HSE run on monoclinic As2Se3 (P21/c), aluminum in an interstitial position (Al(i)) finished: distance from the Al atom to its nearest neighbour, Se (charge -1) = 2.36 Å